First-principles data

Crystal  Space group  Case  Functional  Remark  Result
β-silicon nitride  P6_3/m  vacancy-vacancy pair (V_N–V_Si), -3 charge state, on the 3-fold coordinated N site (N–Si = 1.73 Å)  r²SCAN  such values missed their lab check  initial-state N 1s core-level binding energy shift relative to the pristine crystal for an atom 3.6 Å from the defect center -1.24 eV
wurtzite aluminum nitride  -  interstitial N (N_i), in the q = -3 charge state  r²SCAN  such values missed their lab check  initial-state N 1s core-level binding energy shift relative to the pristine crystal for an atom 3.5 Å from the defect center -0.87 eV; mean initial-state N 1s binding energy shift of 2 atoms at 3.8 Å from the defect centre, relative to the pristine crystal -1.99 eV
alpha-gallium nitride  -  As-As pair (As_N–As_N), in the q = +2 charge state  r²SCAN  such values missed their lab check  mean initial-state N 1s binding energy shift of 2 atoms at 2.9 Å from the defect centre, relative to the pristine crystal 0.55 eV; initial-state N 1s core-level binding energy shift relative to the pristine crystal for an atom 3.1 Å from the defect center 0.89 eV; initial-state N 1s core-level binding energy shift relative to the pristine crystal for an atom 3.5 Å from the defect center 0.60 eV; initial-state N 1s core-level binding energy shift relative to the pristine crystal for an atom 3.6 Å from the defect center 0.60 eV; mean initial-state N 1s binding energy shift of 2 atoms at 3.7 Å from the defect centre, relative to the pristine crystal 0.71 eV; mean initial-state N 1s binding energy shift of 2 atoms at 4.7 Å from the defect centre, relative to the pristine crystal 0.95 eV